## Cu₄S₃ (P6₃/m, No. 176)
r2SCAN results
lowest zone-centre optical mode frequency: 56 1/cm
maximum zone-center phonon frequency without the nonanalytic correction: 343 1/cm

## Ca₂GdTaO₆ (P2₁/c, No. 14)
r2SCAN results
lowest zone-centre optical mode frequency: 57 1/cm

## La2CoHfO6 (P21/c)
r2SCAN+U results
lowest zone-centre optical mode frequency: 76 1/cm